Simulation summary

Within r²SCAN on HSE06 geometries, a Si-for-Ga substitution neighboring a Ga-site vacancy in InGaZnO4 [P2/m] (Ga and Zn ordered in rows, charge -1, spin 1/2, about C1 symmetry, nucleus: In with 6 O at 2.09 to 2.29 Å, 4.83 Å from the atom with the most spin) (remark: this charge is never the stable one; the isotropic part lacks core polarization) is found to have an isotropic part of the ¹¹⁵In hyperfine interaction of -24.7 MHz and an axial hyperfine parameter b for indium-115 (with A∥ = a + 2b) of 0.61 MHz. the gas-phase DEA reaction e⁻ + SeH → Se + H⁻ was studied in PBE0-D3(BJ)//ωB97X-D3(BJ) (remark: not checked against measurements), where its thermochemical onset at 0 K equals 2.59 eV. Within HSE06-D3//r²SCAN+rVV10, SiH2(NHtBu)2 adsorbed on a free monolayer of h-BN (coverage 0.74 per nm², intact) (remark: not checked against measurements) is found to have an energy of adsorption, negative when adsorption is favorable of -0.69 eV. An ordered monolayer of the thiol C6H6S (R-SH → RS* + ½ H2, R = phenyl) on bare W(110) was studied in optB88-vdW on rev-vdW-DF2 geometries (remark: this kind of calculation missed its lab check), where its SAM packing density with the lowest energy per adsorbate (3.54 vs 4.04 vs 4.72) equals 3.54 molecules/nm². the Al vacancy on the Al/Li-terminated (110) surface of L1_2 Al3Li (top atoms shifted to the lowest form found in the cut's own cell) was studied in RPBE (remark: not checked against measurements; this form of the face wouldn't be stable in equilibrium), where its effective formation energy, measured from the perfectly stoichiometric bulk crystal at 300 °C equals 0.13 eV. the binding of Cl⁻ to [ZrCl5(H2O)]⁻ in water to give [ZrCl6]²⁻ and H2O was studied in LC-ωPBE-D3(BJ)/SMD//B3LYP-D4 with no outer waters (remark: the same calculation in ωB97M-V/SMD missed its lab check; the method's mean absolute error on like measurements is 8.8 log units), where its base-10 logarithm of the binding constant K at 25 °C equals 5.0. Within HSE06 on r²SCAN+rVV10 geometries, wurtzite ZnO doped with 16.7% Mg on the cation sites ((0001) film at -3% biaxial strain, one quasi-random Zn40Mg8O48 cell, uniform polarization reversal through the layered hexagonal structure) (remark: not checked against measurements) is found to have an energy barrier to polarisation reversal, ΔE_b of 385.4 meV per formula unit. Within LC-ωPBE-D3(BJ)/SMD//B3LYP-D4, the cleavage of the Si–Si bond in the Si cluster model SiH2(SiH3)-SiH3 by aqueous F⁻ (1 further explicit water, etchant at 1 mol/L, associative path) (remark: this method missed its lab check; with so few waters the separated reactants lie too high, so the etchant seems too reactive) is found to have a relative Gibbs energy of TS4 (hydrogen transfer, 25 °C, separated reactants taken as zero) of 74.8 kJ mol⁻¹ and a free energy of the product complex with respect to the isolated reactants at 25 °C of -42.8 kJ mol⁻¹. A Si-for-Hf substitution in m-HfO2 (charge +1, spin 1/2, about C1 symmetry, nucleus: Hf with 7 O at 2.02 to 2.39 Å, 2.07 Å from the atom with the most spin) was studied in r²SCAN on HSE06 geometries (remark: the isotropic part lacks core polarization), where its ¹⁷⁷Hf isotropic hyperfine parameter a_iso equals -19.9 MHz and its ¹⁷⁷Hf dipolar HFC A_dip (A∥ = A_iso + 2A_dip) equals -0.86 MHz. α-In2Se3-like monolayer In2S3 (at -4% biaxial strain, uniform polarization reversal at fixed lattice) was studied in GGA-PBEsol (remark: not checked against measurements; rough), where its barrier out of a deeper well on the path equals 148 meV per 5-atom cell. Within HSE06 (partly with r²SCAN force constants) + T-matrix and Boltzmann transport, Mg on Zr's site in monoclinic ZrO2 [P21/c] (charge -2, no free-carrier scattering, 1e20 defects/cm³, averaged over directions) (remark: the same calculation in r2SCAN missed its lab check on dopants that give free carriers; the defect's scattering is probably a little low; the host's anharmonic force constants fit less well than usual) is found to have a κ_lat(200 K) of 14.2 W/(m·K), a κ_lat(400 K) of 7.38 W/(m·K) and a κ_lat(600 K) of 5.26 W/(m·K). An H atom (of a hydroxyl; nearest O at 0.969 and 2.32 Å; its O has Ga at 2.15 Å (which has 5 O), In at 2.19 Å (6 O), In at 2.27 Å (3 O)) at interstitial H (charge -1; as a hydroxyl; nearest metals In at 2.6 Å, Ga at 2.6 Å, In at 2.6 Å, Ga at 2.9 Å and Ga at 3.3 Å) in amorphous mixed oxide of indium, gallium and zinc in the atomic proportions 1:2:1 was studied in HSE06 on r²SCAN geometries (remark: such values missed their lab check, which had only other elements; a learned potential made the glass; metals trap two of the electrons, and in HSE06 such forms are almost never as stable as charge +1; includes a lasting rearrangement of the glass), where its ²H quadrupole coupling constant C_Q equals 0.290 MHz and its asymmetry parameter of the nuclear quadrupole interaction equals 0.01. A Cl atom (bonded to In, and to Ru of the surface; one of 2 alike) of intact adsorbed InCl3 on (0001) face of ruthenium with 25% of its hcp hollows filled by oxygen in a 2×2 superstructure (coverage 0.99 per nm²) was studied in r²SCAN ΔSCF on r²SCAN+rVV10 geometries (remark: not checked against measurements; partly dissociated, with a bond stretched by over 18%; at best metastable, as a reacted form is lower), where its ΔBE(Cl 2p3/2) vs. Cl bonded to In in InCl3(g) (adsorbate-free surface work function Φ added) equals -3.21 eV, its initial-state part of BE(Cl 2p3/2) + Φ(adsorbate-free surface) − BE(2p3/2 of In-bonded Cl in InCl3 gas) equals -0.35 eV and its Cl 2p3/2 core-level shift minus its initial-state part, both relative to Cl bonded to In in gas-phase InCl3 and with the adsorbate-free surface work function added equals -2.86 eV. substitutional Al on an Ga site with added H near the amorphous Al2O3/amorphous InGa3Zn2O8 interface (2.1 Å into the amorphous InGa3Zn2O8 from interface 1) was studied in HSE06 hybrid DFT (remark: one site in one model), where its net spin magnetic moment in charge state +1 equals 0.00 Bohr magnetons. Within transition-state theory on rev-vdW-DF2//r²SCAN+rVV10, the reaction Ru(chd)(CO)3 → RuC9H8O3(NH2)* (in which the surface's Si-N bond parts, with what it took from the surface in brackets; Ru(chd)(CO)3 = tricarbonyl(1,3-cyclohexadiene)ruthenium) at a full inhibitor layer of acetylacetone (enol) (bound by Hacac + NH2* → C5H7O2* + NH3; 3.4 per nm²), less one molecule per cell, on a-Si3N4 surface bearing 4.3 NH2 groups and 4.3 NH groups per nm² (1.16 nm² cell, gas at 10 Pa) (remark: not checked against measurements; a lower path may exist; its edge-sharing tetrahedra may be unusually reactive; one patch of a glass that a learned potential made; the product can fall back, so it assumes a further step that takes 1 s; the slab has a lower form; with estimated vibrations) is found to have a log₁₀ of the net reaction rate per surface site (s⁻¹) at 150 °C, side reactions ignored of -22.1, a log₁₀ of the net reaction rate per surface site (s⁻¹) at 250 °C, side reactions ignored of -20.9 and a log₁₀ of the net reaction rate per surface site (s⁻¹) at 350 °C, side reactions ignored of -20.1. Within ωB97M-V/C-PCM//B3LYP-D4, the aqueous cleavage of the Si-Si bond of Si(AsH2)(SiH3)(OH)-SiH3 (a cluster model of silicon with arsenic) by HF (3 further explicit waters, etchant at 1 mol/L, associative path) (remark: this method missed its lab check; the change with temperature is unreliable) is found to have a log10 of the Eyring rate constant per bond (s⁻¹) at 80 °C and 1 M etchant of -4.6. Ti-doped m-Hf0.5Zr0.5O2 (P21/c), 12.5 cat% Ti (clamped to the polar phase's (001) plane at 0% biaxial strain, in its own lowest orientation, one quasi-random Hf14Zr14Ti4O64 cell) was studied in r²SCAN+rVV10 (remark: not checked against measurements), where its shortest pseudocubic lattice parameter equals 4.996 Å, its intermediate-length cell edge in the pseudocubic setting equals 5.223 Å and its longest pseudocubic lattice parameter equals 5.236 Å. An O atom (bonded to 1 In and 3 Zn at 1.99 to 2.08 Å) in amorphous mixed oxide of indium, gallium and zinc in the atomic proportions 3:1:2 (defect-free, quenched sample 6) was studied in r2SCAN meta-GGA (remark: such values missed their lab check; a learned potential made the glass; the sign means little, as η is near 1), where its ¹⁷O quadrupole coupling constant (C_Q) equals 2.39 MHz and its asymmetry parameter of the nuclear quadrupole interaction equals 0.93. Cl⁻ formation from gaseous Si2H5Cl by electron-induced ion-pair dissociation, leaving Si2H5⁺ (parent molecule: chlorodisilane) was studied in r²SCAN-D4//ωB97X-D3(BJ) (remark: not checked against measurements), where its thermochemical onset at 0 K equals 8.68 eV. Within RPBE//rev-vdW-DF2, the reaction Rh(acac)(CO)2* + O* → Rh(CO)2* + CH3C(O)2CHC(CH3)O* on Rh(211) (acac: acetylacetonate) (remark: this method puts whole depositions too far uphill) is found to have a reaction energy for separately adsorbed reactants and products of 1.18 eV. An O atom (bonded to 2 In and 2 Zn at 1.88 to 2.26 Å) in amorphous mixed oxide of indium, gallium and zinc in the atomic proportions 3:1:1 (defect-free, quenched sample 3) was studied in r²SCAN with semicore states (remark: such values missed their lab check; a learned potential made the glass), where its ¹⁷O quadrupole coupling constant (C_Q) equals 2.34 MHz. An Al-for-Ti substitution in tetragonal perovskite PbTiO3 was studied in r²SCAN with HSE06 band edges (remark: a further charge may be stable; this method missed its lab check), where its only stable charge state equals -1 e. N on O's site in rutile SnO2 [P42/mnm] (charge -1, no free-carrier scattering, 1e20 defects/cm³) was studied in r²SCAN + T-matrix and Boltzmann transport (remark: this method missed its lab check on dopants that give free carriers), where its mean rate of pure mass-difference scattering of phonons by defects at 1.5 THz equals 0.00020 ns⁻¹, its mean rate of pure mass-difference scattering of phonons by defects at 2 THz equals 0.00059 ns⁻¹, its mean rate of pure mass-difference scattering of phonons by defects at 3 THz equals 0.0026 ns⁻¹, its mean rate of pure mass-difference scattering of phonons by defects at 4 THz equals 0.013 ns⁻¹, its mean rate of pure mass-difference scattering of phonons by defects at 6 THz equals 0.20 ns⁻¹ and its mean rate of pure mass-difference scattering of phonons by defects at 8 THz equals 4.2 ns⁻¹. Within ωB97M-V//ωB97X-D3(BJ), the gas-phase dissociative electron attachment e⁻ + HfCpMe2 → HfMe2⁻ + Cp (remark: not checked against measurements) is found to have a thermochemical onset at 0 K of 4.11 eV.